First-principles data

formula, space group, method, magnetic moment per atom [Bohr magnetons per atom]
trigonal Cs2Te (cesium telluride), No. 164, r2SCAN, 0.0
cubic CuGa3O6, No. 206, r2SCAN, 0.0
MnTiIrO6, P42nm, r2SCAN+U, 0.2
LuBi2Pa3O12, C2/m, HSE06, 0.0